Simulation summary

compound; symmetry; functional; hole mass (harmonic mean over directions) [m_e]
tetragonal ordered ZnS0.2Se0.4Te0.4; I-4m2; LDA; 0.220